Computed values

With DFT (PBEsol), we obtain for CoCuAl<sub>2</sub> (space group Cmme) (+3% biaxial (001) strain at constant perpendicular cell length) a density of states within about 0.2 eV of the Fermi level of 0.132 states/eV per atom, an energy relative to the unstrained cell of 26.02 meV/atom and a mean in-plane stress, positive in tension of 10.48 GPa.
Calculations on TaNbSe<sub>2</sub>Te<sub>2</sub> (space group P3m1) with r2SCAN+D3(BJ) yield a density of states within about 0.2 eV of the Fermi level of 0.889 states/eV per atom.
Calculations on MoCo<sub>2</sub>B<sub>4</sub> (space group Immm) (-1.5% isotropic strain within the (010) plane) with vdW-DF-cx yield a density of states within about 0.2 eV of the Fermi level of 0.263 states/eV per atom, an energy relative to the unstrained cell of 7.492 meV/atom and a mean in-plane stress, positive in tension of -10.18 GPa.
Calculations on TiZr<sub>2</sub>NbSi<sub>4</sub> (space group Pmmm) with r2SCAN meta-GGA yield a density of states within about 0.2 eV of the Fermi level of 0.494 states/eV per atom.
Calculations on YZrS<sub>2</sub> (space group R-3m) (at 6 GPa) with DFT-LDA yield a density of states within about 0.2 eV of the Fermi level of 0.446 states/eV per atom and a mean Fermi velocity of 7.733 10⁵ m/s.
With DFT (PBE), we obtain for GaAl<sub>3</sub> (space group C2/m) (+3% isotropic strain within the (001) plane) a density of states within about 0.2 eV of the Fermi level of 0.399 states/eV per atom, an energy relative to the unstrained cell of 9.990 meV/atom and a mean in-plane stress, positive in tension of 3.011 GPa.
With DFT-LDA, we obtain for TlAl2CSb (space group P4mm) a density of states within about 0.2 eV of the Fermi level of 0.403 states/eV per atom.
With r2SCAN meta-GGA, we obtain for a 2D form of NbSTe a density of states within about 0.2 eV of the Fermi level of 1.107 states/eV per atom.
Calculations on MoRhAl (space group Pmmm) with WC yield a density of states within about 0.2 eV of the Fermi level of 1.068 states/eV per atom and a mean Fermi velocity of 3.903 10⁵ m/s.
Calculations on PdCoGaAl (space group P4mm) (at 8 GPa) with DFT (PBE) yield a density of states within about 0.2 eV of the Fermi level of 0.440 states/eV per atom, a mean Fermi velocity of 5.378 10⁵ m/s, a spin polarisation near the Fermi level of 17.16 % and a largest spin moment on one atom of 0.443 μB.
Calculations on TiTaRu2 (space group Fm-3m) (at 3 GPa) with DFT (PBE) (remark: doubtful) yield a density of states within about 0.2 eV of the Fermi level of 0.848 states/eV per atom.
Calculations on Au<sub>2</sub>PbPSb (space group Amm2) (+3.6% [010] uniaxial strain, lateral dimensions fixed) with r2SCAN meta-GGA yield a density of states within about 0.2 eV of the Fermi level of 0.354 states/eV per atom.
With RPBE, we obtain for ReRu (space group P3m1) a density of states within about 0.2 eV of the Fermi level of 0.755 states/eV per atom.
Calculations on InGa<sub>2</sub>Bi<sub>3</sub> (space group P3m1) with MS2 yield a density of states within about 0.2 eV of the Fermi level of 0.127 states/eV per atom.
With DFT-LDA, we obtain for RuMoNiSi<sub>6</sub> (space group I4mm) (at 4.5 GPa) a density of states within about 0.2 eV of the Fermi level of 0.349 states/eV per atom.
With DFT (PBE), we obtain for strontium subnitride (Sr<sub>2</sub>N) (space group R-3m) (uniaxially strained by +0.5% along [0001]) a density of states within about 0.2 eV of the Fermi level of 0.323 states/eV per atom, a mean Fermi velocity of 4.636 10⁵ m/s, an energy relative to the unstrained cell of 0.098 meV/atom and a uniaxial stress, positive in tension of 0.212 GPa.
Calculations on Li<sub>2</sub>AuGe (space group F-43m) with DFT (PBEsol) yield a density of states within about 0.2 eV of the Fermi level of 0.255 states/eV per atom, a mean Fermi velocity of 9.757 10⁵ m/s, a shear modulus (Hill average) of 35.81 GPa, a Young's modulus (Hill average) of 92.16 GPa, an elastic constant C11 of 90.31 GPa and an elastic constant C12 of 62.88 GPa.
With DFT (PBE), we obtain for TiNiAl2 (space group Pmc21) (+2% biaxial strain in the (100) plane) a density of states within about 0.2 eV of the Fermi level of 0.821 states/eV per atom, an energy relative to the unstrained cell of 6.923 meV/atom and a mean in-plane stress, positive in tension of 3.759 GPa.
Calculations on ruthenium tetraboride (RuB<sub>4</sub>) (space group Pnnm) (at 8 GPa) with DFT (PBEsol) yield a density of states within about 0.2 eV of the Fermi level of 0.249 states/eV per atom.
With DFT (PBEsol), we obtain for Cd<sub>2</sub>SSe (space group R-3m) a density of states within about 0.2 eV of the Fermi level of 0.231 states/eV per atom, a mean Fermi velocity of 3.191 10⁵ m/s, a shear modulus (Hill average) of 33.64 GPa, a Young's modulus (Hill average) of 88.20 GPa, an elastic constant C11 of 119.6 GPa and an elastic constant C12 of 55.47 GPa.
Experiment gives unstrained Fe0.5Ni0.5 (alloy, Fm-3m) an ordered moment of 2.6 μB (for Fe, neutron diffraction and magnetometry). Calculations on NiFe (space group P4/nmm) (+1% biaxial strain in the (110) plane) with r2SCAN meta-GGA yield a density of states within about 0.2 eV of the Fermi level of 0.844 states/eV per atom, a mean Fermi velocity of 3.464 10⁵ m/s, a spin polarisation near the Fermi level of -65.51 % and a largest spin moment on one atom of 2.843 μB.
Calculations on Li<sub>3</sub>Si (space group Pm-3m) with LAK yield a density of states within about 0.2 eV of the Fermi level of 0.480 states/eV per atom and a mean Fermi velocity of 6.931 10⁵ m/s.
With rSCAN, we obtain for TiPt<sub>3</sub>Si<sub>4</sub> (space group Pm) (-2.25% isotropic strain within the (001) plane) (remark: doubtful: the average over energy may be far from the value at the Fermi level itself, and can even change the other way) a density of states within about 0.2 eV of the Fermi level of 0.508 states/eV per atom.
Calculations on Si<sub>4</sub>GeSn<sub>3</sub> (space group Cm) (+2% [100] uniaxial strain, lateral dimensions fixed) with r2SCAN meta-GGA yield a density of states within about 0.2 eV of the Fermi level of 0.017 states/eV per atom, an energy relative to the unstrained cell of 4.001 meV/atom and a uniaxial stress, positive in tension of 2.553 GPa.
Calculations on Hf3ZrN2 (space group Amm2) (at 15 GPa) with r2SCAN+rVV10 yield a density of states within about 0.2 eV of the Fermi level of 0.383 states/eV per atom.
With r2SCAN meta-GGA, we obtain for dhcp aluminum (+1% isotropic strain within the (0001) plane) a density of states within about 0.2 eV of the Fermi level of 0.369 states/eV per atom, a mean Fermi velocity of 13.69 10⁵ m/s, an energy relative to the unstrained cell of 2.117 meV/atom and a mean in-plane stress, positive in tension of 1.969 GPa.
Calculations on Ni<sub>2</sub>GeSi (space group Pmn2<sub>1</sub>) (-3.6% [100] uniaxial strain, lateral dimensions fixed) with RPBE yield a density of states within about 0.2 eV of the Fermi level of 0.318 states/eV per atom.
Calculations on indium (In) (space group I4/mmm) (at 1 GPa) with r2SCAN meta-GGA yield a density of states within about 0.2 eV of the Fermi level of 0.414 states/eV per atom and a mean Fermi velocity of 15.95 10⁵ m/s.
Calculations on Ni2PAs (space group P-6m2) with DFT-LDA yield a density of states within about 0.2 eV of the Fermi level of 0.485 states/eV per atom.
With RPBE, we obtain for HfZr<sub>3</sub>C<sub>4</sub> (space group Pm-3m) (+2.4% isotropic strain within the (110) plane) a density of states within about 0.2 eV of the Fermi level of 0.143 states/eV per atom.
Calculations on HfZrVTe<sub>6</sub> (space group P3m1) (uniaxially strained by +1.5% along [1-100]) with PBE+D3(BJ) yield a density of states within about 0.2 eV of the Fermi level of 0.486 states/eV per atom, a spin polarisation near the Fermi level of 42.18 %, a largest spin moment on one atom of 1.365 μB and a uniaxial stress, positive in tension of 0.856 GPa.
Calculations on Li2LuIn (space group Fm-3m) with r2SCAN+rVV10 yield a density of states within about 0.2 eV of the Fermi level of 0.194 states/eV per atom and a mean Fermi velocity of 4.440 10⁵ m/s.